Simulation summary

compound & space group & system & functional & remark & result \\
\hline
K$_2$Li$_2$SnTe$_4$ & - & (110) film, about 9 Å thick (on the ordered crystal's own axes) & TM & - & electron affinity (EA) 4.0 eV \\
In3BiTe4 & I4/mmm & - & GGA-PBEsol & - & atomic volume 31 A^3/atom \\
Ta2Mo4BC3 & Amm2 & - & HSE & doubtful: it includes the strain energy of another functional's geometry & mixing energy relative to TaMo$_2$B$_2$ and TaMo$_2$C$_2$ in the P4/mbm structure 26.16 meV/atom \\
Sc$_4$CSb$_2$ & No. 139 & Bi substituting for Sb (BiSb), 1 in 10 & r²SCAN & - & unit cell dimension a 4.456 Å; c-axis lattice parameter 14.83 Å; mean dopant–neighbour distance over the 9 closest atoms 3.147 Å; volumetric strain based on volume per atom 0.448 % \\
Sc$_8$Fe$_3$RuPd$_4$ & No. 139 & - & SevenNet-0 (machine-learned potential) & - & atomic volume 17 A^3/atom \\
Sn$_3$ZnO$_4$ & No. 38 & Cd substituting for Zn (CdZn) (site 1 of 2), 1 in 4 & DFT-LDA & doubtful: it includes the strain energy of another functional's geometry & substitution energy E$_{sub}$ 0.5 eV \\
Ca$_2$BN & No. 12 & neutral Ca self-interstitial ($\mathrm{Ca_{i}}$), 24-atom cell, from the pure elements & r²SCAN & - & formation energy E$_f$ 3.3 eV \\
PdCu7 & Fm-3m & Ag substituting for Pd, 1 in 4 & DFT-LDA & doubtful: it includes the strain energy of another functional's geometry & substitution energy E$_{sub}$ 0.9 eV \\
SrMg$_2$Rh & No. 160 & Zn substituting for Mg (ZnMg) (site 1 of 2), 1 in 16 & r2SCAN+SOC & - & substitution energy E$_{sub}$ -0.4 eV \\
MgSn3O4 & C2/m & sheet, 2 layers & rVV10 & - & cleavage energy E$_{cl}$ 0.4 J/m² \\
Sr$_2$AlPbBi$_4$ & No. 51 & - & TM & - & computed energy gap 0.0 eV \\
FeB4 & Pnnm & Cr substituting for Fe, 1 in 8 & DFT-LDA & - & N(E) within ~0.4 eV of E$_F$ 0.355 states/eV per atom \\
Au$_7$Ag$_5$ & No. 12 & Zn substituting for Ag (ZnAg) (next to 5 Ag and 7 Au), 1 in 15 & DFT-LDA & doubtful: it includes the strain energy of another functional's geometry & substitution energy E$_{sub}$ -0.3 eV \\
InGa3Al4As8 & Pm & neutral In vacancy, 64-atom cell & r²SCAN & - & mean outward relaxation of the nearest neighbours around the defect -0.359 Å; maximum host-atom displacement 0.517 Å \\
Pt$_3$Cu$_2$Al$_2$ & No. 160 & Ag substituting for Pt (AgPt) (next to 3 Al, 3 Cu and 6 Pt), 16.7% Ag & r2SCAN+SOC & - & N(E) within ~0.4 eV of E$_F$ 0.412 states/eV per atom \\
RbScF$_2$Cl$_2$ & No. 123 & neutral Cl vacancy (VCl), 24-atom cell & DFT-LDA & - & computed widest band gap in the vicinity of the Fermi level 3.960 eV; computed energy of the lowest unoccupied state relative to the highest occupied state 0.028 eV \\
AlZn$_7$S$_5$Te$_3$ & No. 1 & far pair & AM05 & doubtful: it includes the strain energy of another functional's geometry & pair interaction energy E$_{int}$ (negative values indicate attraction) -0.073 eV \\
HfFeGe & No. 129 & - & MACE-MPA-0 (machine-learned potential) & - & atomic volume 16 A^3/atom \\
Y$_4$Ir$_2$Pd & No. 166 & (10$\bar{1}$1) face, 12.3 Å film & GGA-PBEsol & - & N(E) within ~0.2 eV of E$_F$ 0.697 states/eV per atom \\
In$_3$Ga$_2$Sb$_5$ & No. 8 & Si substituting for Ga (SiGa), 1 in 6 & HSE & doubtful: the cell isn't fully relaxed & computed energy of the lowest unoccupied state relative to the highest occupied state 0.000 eV \\
GaAl$_2$AsSb$_2$ & No. 119 & (1 0 0) face, 6.4 Å film & HISS & - & electron affinity (EA) 4.7 eV \\
MgNi$_2$In$_4$ & No. 166 & (10$\bar{1}$1) face, 3.7 Å film & HSE & - & computed energy gap 0.0 eV \\
FrAgSnCl2F4 & C2 & - & HSE & - & Voigt–Reuss–Hill shear modulus 5.43 GPa; aggregate Young's modulus Y (VRH) 14.37 GPa; mixing energy relative to FrAgSnF$_6$ and FrAgSnCl$_6$ in the P312 structure -13.19 meV/atom; Poisson's ratio from the Hill-averaged bulk and shear moduli 0.323; isotropic aggregate V$_P$ 2.243 km/s; transverse elastic wave velocity in the polycrystal 1.148 km/s \\
ScPdSn & No. 190 & neutral Pd vacancy (VPd) (10-fold site), 36-atom cell, from the pure elements & rMS-RPBEl & doubtful: it includes the strain energy of another functional's geometry & formation energy E$_f$ 2.4 eV \\